Simulation summary

α-cristobalite SiO2(101) with 4.9 single silanols per nm², reaction O-SiH2(NHtBu)* + NH2 → O-SiH(NHtBu)* + NH3 (hydrogen abstraction by a radical; following O-H* + SiH2(NHtBu)2 → O-SiH2(NHtBu)* + tBuNH2; the grafted Si is bonded to one O of the surface), 1.63 nm² cell
functional: transition-state theory on RPBE//r²SCAN+rVV10
remark: not checked against measurements; depends by tenths of an eV on whether the radical is hydrogen-bonded; depends on whether the radical takes a hydrogen bond
log10 of the reaction rate per free site (s⁻¹) from the gas phase at 1 Torr and 100 °C: 3.3
log10 of the reaction rate per free site (s⁻¹) from the gas phase at 1 Torr and 200 °C: 3.4
log10 of the reaction rate per free site (s⁻¹) from the gas phase at 1 Torr and 300 °C: 3.5
log10 of the reaction rate per free site (s⁻¹) from the gas phase at 1 Torr and 400 °C: 3.6